MoNi3 (space group P63/mmc) / RPA@r²SCAN / energy relative to the Pmmn phase: 67.48 meV per atom
LiTlO (space group C2/m) / MACE-MPA-0+D3(BJ) (machine-learned potential) / energy relative to the Pmmn phase: 57.29 meV per atom
PtCu (space group Pm-3m) / RPA@r²SCAN / energy relative to the Pmmn phase: 15.63 meV per atom
Au3Cu (space group P21/m) / PET-OMat-S (machine-learned potential) / energy relative to the Pmmn phase: -1.46 meV per atom
Cu3Pb (space group I4/mmm) / LDA (remark: doubtful: it includes the strain energy of another functional's geometry) / energy relative to the Pmmn phase: 93.80 meV per atom
MoPt3 (space group Pmmm) / LDA (remark: doubtful: it includes the strain energy of another functional's geometry) / energy relative to the Pmmn phase: 26.41 meV per atom
MgZnO2 (space group P3m1) / GGA-PBEsol / energy relative to the Pmmn phase: 3.28 meV per atom
Au2InSn (space group Pmmn), started as P21/m / MACE-MPA-0 (machine-learned potential) / energy relative to the Pmmn phase: 0.00 meV per atom
CsNa2As (space group R-3m) / rSCAN (remark: doubtful: it includes the strain energy of another functional's geometry) / energy relative to the Pmmn phase: 22.12 meV per atom
RhPd3 (space group Pmmm) / vdW-DF-cx (remark: doubtful: it includes the strain energy of another functional's geometry) / energy relative to the Pmmn phase: -54.71 meV per atom